Computed values

Within HLE16, rhombohedral CsBrI₆ (R-3m) is found to have a median optical transition energy of 2.663 eV.
Within DFT-PBEsol, triclinic Mg₂ZnCdO₄ (P1) (ordered P1 structure) is found to have a median optical transition energy of 8.080 eV and a configurational energy (C2/m ordering taken as zero) of 0.107 meV atom⁻¹.
Within DFT-PBEsol, trigonal InAl₅SbAs₅ (P3m1) (at a pressure of 4 GPa) is found to have a median optical transition energy of 4.099 eV.
Within mBJ, HfV2WO10 (P4) is found to have a median optical transition energy of 5.973 eV.